First-principles data

| Formula | Space group | System | Theory | Transition-state energy ETS for dissociative adsorption of N₂ (ML force field for both relaxation and energies) [eV] | MLIP molecular adsorption energy of N₂ (MLIP-relaxed structures) [eV] | Machine-learned force field (MLFF) energy of side-by-side N₂ dissociation products at MLFF-optimized geometries [eV] |
|---|---|---|---|---|---|---|
| ThIrSn | P-62m | (11-21) surface | PET-MAD | 0.29 | -0.72 | -0.71 |